According to r²SCAN, ZrFeCo in Imma has an EFG V_zz (Co) of -3.44 ×10²¹ V/m², a Co-site field-gradient asymmetry parameter of 0.15, a magnitude of the Co quadrupole coupling constant of 34.9 MHz and a highest pure quadrupole resonance frequency of cobalt of 7.47 MHz. At the r²SCAN level, rhombohedral Ti2AlC in R3m, #160 shows an EFG V_zz (Al) of -4.20 ×10²¹ V/m², an Al-site field-gradient asymmetry parameter of 0.00, a magnitude of the Al quadrupole coupling constant of 14.9 MHz, a highest pure quadrupole resonance frequency of aluminum of 4.47 MHz, an EFG V_zz (C) of 0.47 ×10²¹ V/m² and a C-site field-gradient asymmetry parameter of 0.00. According to r²SCAN, monoclinic LiPa8S17 in C2/m, #12 has an EFG V_zz (Li) of -0.05 ×10²¹ V/m², a Li-site field-gradient asymmetry parameter of 0.31, a magnitude of the Li quadrupole coupling constant of 0.047 MHz and a highest pure quadrupole resonance frequency of lithium of 0.024 MHz. At the r²SCAN+U level, CaAgCuF6 in P-1 shows an EFG V_zz (Ca) of 3.16 ×10²¹ V/m², a Ca-site field-gradient asymmetry parameter of 0.13, a magnitude of the Ca quadrupole coupling constant of 3.12 MHz, a highest pure quadrupole resonance frequency of calcium of 0.667 MHz, an EFG V_zz (Cu) of -21.1 ×10²¹ V/m² and a Cu-site field-gradient asymmetry parameter of 0.04. At the r²SCAN level, W2Rh9Zn in P4/mmm shows an EFG V_zz (W) of 0.81 ×10²¹ V/m², a W-site field-gradient asymmetry parameter of 0.00, an EFG V_zz (Zn) of 1.64 ×10²¹ V/m², a Zn-site field-gradient asymmetry parameter of 0.00, a magnitude of the Zn quadrupole coupling constant of 4.84 MHz and a highest pure quadrupole resonance frequency of zinc of 1.45 MHz. At the r²SCAN+U+rVV10 level, trigonal CsAgMoCl6 in P312, #149 shows an EFG V_zz (Cs) of -7.20 ×10²¹ V/m², a Cs-site field-gradient asymmetry parameter of 0.00, a magnitude of the Cs quadrupole coupling constant of 0.597 MHz, a highest pure quadrupole resonance frequency of cesium of 0.128 MHz, an EFG V_zz (Ag) of 2.65 ×10²¹ V/m² and an Ag-site field-gradient asymmetry parameter of 0.00. At the r²SCAN+U level, monoclinic Ba4CaCu2V4F28 in C2, #5 shows an EFG V_zz (Ca) of 2.02 ×10²¹ V/m², a Ca-site field-gradient asymmetry parameter of 0.60, a magnitude of the Ca quadrupole coupling constant of 2.00 MHz, a highest pure quadrupole resonance frequency of calcium of 0.412 MHz, an EFG V_zz (Cu) of -16.2 ×10²¹ V/m² and a Cu-site field-gradient asymmetry parameter of 0.32. At the r²SCAN+rVV10 level, orthorhombic FrBaAs in Pnma, #62 shows an EFG V_zz (Fr) of 10.9 ×10²¹ V/m², a Fr-site field-gradient asymmetry parameter of 0.81, an EFG V_zz (Ba) of 7.16 ×10²¹ V/m², a Ba-site field-gradient asymmetry parameter of 0.31, a magnitude of the Ba quadrupole coupling constant of 40.8 MHz and a highest pure quadrupole resonance frequency of barium of 20.7 MHz. According to r²SCAN+rVV10, monoclinic Sr2CeThP4 in P2/m, #10 has an EFG V_zz (Th) of 10.3 ×10²¹ V/m², a Th-site field-gradient asymmetry parameter of 0.05, a magnitude of the Th quadrupole coupling constant of 774 MHz and a highest pure quadrupole resonance frequency of thorium of 232 MHz. According to r²SCAN+rVV10, cubic Y2InTe4 in Fd-3m, #227 has an EFG V_zz (Y) of -0.73 ×10²¹ V/m², an Y-site field-gradient asymmetry parameter of 0.00, an EFG V_zz (In) of 0.00 ×10²¹ V/m², an EFG V_zz (Te) of 24.5 ×10²¹ V/m² and a Te-site field-gradient asymmetry parameter of 0.00. According to r²SCAN, rhombohedral NiCo2PdTe6 in R3, #146 has an EFG V_zz (Ni) of 0.23 ×10²¹ V/m², a Ni-site field-gradient asymmetry parameter of 0.00, a magnitude of the Ni quadrupole coupling constant of 0.906 MHz, a highest pure quadrupole resonance frequency of nickel of 0.453 MHz, an EFG V_zz (Pd) of 0.98 ×10²¹ V/m² and a Pd-site field-gradient asymmetry parameter of 0.00. According to r²SCAN, cubic Mn22SiC6 in Fm-3m, #225 has an EFG V_zz (Si) of 0.46 ×10²¹ V/m², a Si-site field-gradient asymmetry parameter of 0.00, an EFG V_zz (C) of 0.76 ×10²¹ V/m² and a C-site field-gradient asymmetry parameter of 0.48.